First-principles data

Task: estimate the derived from HSE06 and from an estimate of the branch point (r2SCAN) result for Te$_{2}$O$_{5}$ in P2$_{1}$.
Answer: E$_{BP}$ − E$_{VBM}$ (shifted) 2.585 eV

Task: estimate the r2SCAN+rVV10 with HSE06 band edges result for I-42d CuGaS2(101) on P63/mmc GaS(0001).
Answer: valence band offset ΔE$_{v}$ (positive if lower in the substrate) 0.893 eV and conduction band offset ΔE$_{c}$ (positive if lower in the substrate) 0.799 eV

Q: What does r2SCAN+rVV10 give for Im-3m Nb(110) on I41/amd Mg2NF(001), fit 4?
A: The minimum interfacial distance is 2.15 Å and the interface dipole (ID) is 2.21 eV.

Q: What does r2SCAN+rVV10 with HSE06 band edges give for a bilayer with SnS on top of HfSe$_{3}$ (remark: unreliable, as it has next to no gap; this method failed a lab check: barrier for holes)?
A: The valence band offset ΔE$_{v}$ (positive if lower in the top layer) is -0.468 eV.

Task: estimate the r2SCAN+rVV10 result for Fm-3m Cu(110) on P-3m1 La2O2Se(0001).
Answer: minimum interfacial distance 1.97 Å and interface dipole (ID) 1.71 eV

Q: What does r2SCAN+rVV10 with HSE06 band edges give for P63mc ZnS(0001)A [4H polytype] on Fm-3m Xe(111)?
A: The valence band offset ΔE$_{v}$ (positive if lower in the substrate) is 1.20 eV and the conduction band offset ΔE$_{c}$ (positive if lower in the substrate) is -2.33 eV.

Q: What does r2SCAN+rVV10 give for RbPrSe$_{2}$(10$\bar{1}$4) (R$\bar{3}$m) grown on Cu$_{3}$VSe$_{4}$(110) (P$\bar{4}$3m)?
A: The work of interfacial separation is 0.743 J/m^2, the minimum interfacial distance is 2.29 Å and the interface dipole (ID) is -0.724 eV.

Q: What does r2SCAN+rVV10 with HSE06 band edges give for the Na(110) (Im$\bar{3}$m)/GdTaO$_{4}$(11$\bar{1}$) (P2/c) interface, lattice match 4 (remark: this method failed a lab check: a barrier's change between two metals on one substrate; 4f levels left out)?
A: The Schottky barrier Φ$_{n}$ is 0.551 eV and the Schottky barrier Φ$_{p}$ is 5.05 eV.

Task: estimate the HSE06 with r2SCAN's spin-orbit shift result for a bilayer with BiITe on top of PtTeS.
Answer: computed band gap E$_{g}$ of the bottom layer 1.23 eV and computed band gap E$_{g}$ of the top layer 1.17 eV

Task: estimate the r2SCAN+rVV10 with HSE06 band edges result for P4/nmm TaMoN(001) on F-43m ZnS(110) (remark: this method failed a lab check: a barrier's change between two metals on one substrate).
Answer: Schottky barrier Φ$_{n}$ 1.25 eV and Schottky barrier Φ$_{p}$ 2.16 eV

Q: What does r2SCAN+rVV10 give for Al(111) (Fm$\bar{3}$m) grown on La(111) (Fm$\bar{3}$m)?
A: The work of interfacial separation is 2.21 J/m^2, the minimum interfacial distance is 2.91 Å and the work function of the film minus that of the substrate is 0.716 eV.

Q: What does r2SCAN+rVV10 with HSE06 band edges give for the Ti$_{2}$AlN(10$\bar{1}$0) (P6$_{3}$/mmc)/KCl(100) (Fm$\bar{3}$m) interface (remark: this method failed a lab check: a barrier's change between two metals on one substrate)?
A: The Schottky barrier Φ$_{n}$ is 1.23 eV and the Schottky barrier Φ$_{p}$ is 5.36 eV.

Task: estimate the r2SCAN+rVV10 with HSE06 band edges result for the Nb$_{3}$Pt(100) (Pm$\bar{3}$n)/Bi$_{2}$TeO$_{6}$(010) (Cmce) interface (remark: this method failed a lab check: a barrier's change between two metals on one substrate).
Answer: Schottky barrier Φ$_{n}$ 0.730 eV and Schottky barrier Φ$_{p}$ 2.24 eV

Q: What does r2SCAN+rVV10 give for CrB(111) (Cmcm) grown on Pr$_{2}$O$_{2}$S(01$\bar{1}$1) (P$\bar{3}$m1) (remark: this method failed a lab check: work of separation)?
A: The work of interfacial separation is 1.56 J/m^2.

Q: What does r2SCAN+rVV10 give for Rb$_{2}$PtC$_{2}$(11$\bar{2}$0) (P$\bar{3}$m1) grown on CuGaS$_{2}$(103) (I$\bar{4}$2d)?
A: The work of interfacial separation is 0.966 J/m^2, the minimum interfacial distance is 2.07 Å and the interface dipole (ID) is -2.63 eV.

Task: estimate the HSE06 with r2SCAN's spin-orbit shift result for PtTeSe on ZrS2.
Answer: computed band gap E$_{g}$ of the bottom layer 1.98 eV and computed band gap E$_{g}$ of the top layer 1.13 eV

Task: estimate the r2SCAN+rVV10 result for Y$_{2}$C(0001) (R$\bar{3}$m) grown on SrSn$_{2}$As$_{2}$(0001) (R$\bar{3}$m).
Answer: work of interfacial separation 1.31 J/m^2, minimum interfacial distance 3.12 Å and work function of the film minus that of the substrate 0.176 eV

Q: What does r2SCAN+rVV10 give for Bi$_{4}$Se$_{3}$(0001) (R$\bar{3}$m) grown on LaAlO$_{3}$(110) (Pm$\bar{3}$m) (remark: this method failed a lab check: work of separation)?
A: The work of interfacial separation is 0.401 J/m^2.

Task: estimate the r2SCAN+rVV10 result for Na(100) (Im$\bar{3}$m) grown on V$_{3}$Si(100) (Pm$\bar{3}$n).
Answer: work of interfacial separation 1.39 J/m^2, minimum interfacial distance 3.00 Å and work function of the film minus that of the substrate -1.50 eV

Q: What does r2SCAN+rVV10 with HSE06 band edges give for a bilayer with PtSeTe on top of WTeS (remark: this method failed a lab check: barrier for holes)?
A: The valence band offset ΔE$_{v}$ (positive if lower in the top layer) is -1.08 eV.

Q: What does r²SCAN give for Y$_{3}$AlO$_{6}$ in Cmc2$_{1}$?
A: The total magnetic moment per atom is 0.0 μB per atom.

Q: What does r2SCAN+rVV10 with HSE06 band edges give for Cmc21 Zn2PN3(100) on Pna21 ZnSiN2(010)?
A: The valence band offset ΔE$_{v}$ (positive if lower in the substrate) is -0.157 eV and the conduction band offset ΔE$_{c}$ (positive if lower in the substrate) is -0.824 eV.

Q: What does r2SCAN+rVV10 give for MgPd(110) (Pm$\bar{3}$m) grown on ZrS$_{3}$(001) (P2$_{1}$/m) (remark: this method failed a lab check: work of separation)?
A: The work of interfacial separation is 1.30 J/m^2.

Q: What does r2SCAN+rVV10 with HSE06 band edges give for single-layer HfS$_{2}$ on a HfN(100) electrode (remark: this method failed a lab check: a barrier's change between two contacts, against spectra)?
A: The Schottky barrier Φ$_{n}$ is 0.220 eV and the Schottky barrier Φ$_{p}$ is 1.83 eV.

Q: What does r2SCAN+rVV10 with HSE06 band edges give for Cc Cu2SiS3(010) on R-3m Bi2Te3(0001)?
A: The valence band offset ΔE$_{v}$ (positive if lower in the substrate) is -0.181 eV and the conduction band offset ΔE$_{c}$ (positive if lower in the substrate) is 2.06 eV.

Q: What does r2SCAN+rVV10 give for Mg$_{2}$Ge(110) (Fm$\bar{3}$m) grown on MoTe$_{2}$(0001) (P6$_{3}$/mmc), lattice match 2?
A: The work of interfacial separation is 0.369 J/m^2, the minimum interfacial distance is 3.11 Å and the interface dipole (ID) is -0.100 eV.

Q: What does r2SCAN+rVV10 give for P42/mnm MgF2(110) on P213 RuSi(110), fit 2?
A: The work of interfacial separation is 0.560 J/m^2, the minimum interfacial distance is 1.84 Å and the interface dipole (ID) is -0.0825 eV.

Q: What does r2SCAN+rVV10 give for HfO$_{2}$(10$\bar{1}$) (P2$_{1}$/c) grown on La$_{2}$SiO$_{5}$(100) (P2$_{1}$/c), lattice match 2?
A: The work of interfacial separation is 1.58 J/m^2, the minimum interfacial distance is 1.67 Å and the interface dipole (ID) is 1.28 eV.

Q: What does r2SCAN+rVV10 with HSE06 band edges give for the TiAl$_{3}$(101) (I4/mmm)/SnO$_{2}$(101) (P4$_{2}$/mnm) interface (remark: this method failed a lab check: a barrier's change between two metals on one substrate)?
A: The Schottky barrier Φ$_{n}$ is -0.241 eV and the Schottky barrier Φ$_{p}$ is 3.09 eV.

Task: estimate the r2SCAN+rVV10 result for single-layer MoTe$_{2}$ on an AuIn$_{2}$(111) electrode.
Answer: work of separation without relaxation 0.469 J/m^2, interface distance d 2.97 Å, WF of the contact 4.21 eV and vacuum level shift on adding the 2D layer 0.0250 eV

Q: What does r2SCAN+rVV10 give for Ag(111) on MgF2(101) (rutile structure)?
A: The interface spacing is 2.48 Å.

Task: estimate the r2SCAN+rVV10 result for Al(111) (Fm$\bar{3}$m) grown on ScAl$_{3}$(111) (Pm$\bar{3}$m).
Answer: work of interfacial separation 1.99 J/m^2, minimum interfacial distance 2.65 Å and work function of the film minus that of the substrate -0.332 eV